Computed values

When neutral interstitial C (C_{i}) in trigonal ZrHfCSb [P-3m1] (pure-element reservoirs, 32-atom supercell) is calculated with GGA-PBEsol, the formation enthalpy is 2.21 eV.
When a neutral P vacancy (V_{P}) (next to 2 Al, 1 Ga and 1 P) in monoclinic AlGaP2 [P2/m] (pure-element reservoirs, 48-atom supercell) is calculated with PET-OMat-S (machine-learned potential), the formation enthalpy is 2.63 eV.
When neutral interstitial Mg (Mg_{i}) in D019 YMg3 [P63/mmc] (Mg-rich environment, 24 atoms per supercell) is calculated with HSE (remark: doubtful: it includes the strain energy of another functional's geometry), the formation enthalpy is 1.48 eV.
When a neutral Cd vacancy (V_{Cd}) in orthorhombic CdMg3CsAs3 [Pmm2] (pure-element reservoirs, 32-atom supercell) is calculated with r²SCAN, the formation enthalpy is 2.31 eV.
When a neutral As vacancy (V_{As}) in rhombohedral HfBaAs2 [R-3m] (pure-element reservoirs, 28-atom supercell) is calculated with GGA-PBEsol, the formation enthalpy is 2.67 eV.
When a neutral Hf vacancy in HfRh4Zn2Ga [P4/mmm] (32-atom cell, from the pure elements) is calculated with PET-OMAD-S (machine-learned potential), the formation enthalpy is 4.62 eV.
We ran SOGGA on neutral Y on the Zn site (Y_{Zn}) in tetragonal ZnCoY2 [P4/mmm] (pure-element reservoirs, 32-atom supercell) (remark: doubtful: it includes the strain energy of another functional's geometry) and found that its formation enthalpy is 1.33 eV.
When a neutral Zr vacancy (V_{Zr}) (14-fold site) in tetragonal Pd5Zr3 [P4/mmm] (Zr-rich environment, 32 atoms per supercell) is calculated with r²SCAN, the formation enthalpy is 2.98 eV.